DFT results

C on O's site next to interstitial Cu in α-Al2O3 (R-3c) was studied in PBE0 (remark: the host may rearrange around C_O–Cu_i(+3); a level of C_O–Cu_i may be missing), where its charge-state transition level (3+/1+) referenced to the VBM equals 2.80 eV. Within DFT (r2SCAN), Fe migration by the vacancy mechanism in Y2O3 (Ia-3) (bixbyite, on Y's site, paired with a vacancy of Y, charge -3, unpaired electrons: 5) is found to have a ΔE$_{m}$ for 3D migration of 2.26 eV and a highest saddle-point energy for solute jumps of 2.05 eV. Within hybrid DFT (HSE06), the (101) surface of HfO2 (P42/nmc) (ending in O over O and 2 Hf, from the bulk band edges) is found to have an ionization energy of 8.2 eV. Within DFT (r2SCAN), the (100) surface of Ca4Ni3(CN)2C (C2/m) (ending in Ca over N) is found to have a Δz of surface Ca (positive away from the slab center) of -0.43 angstrom.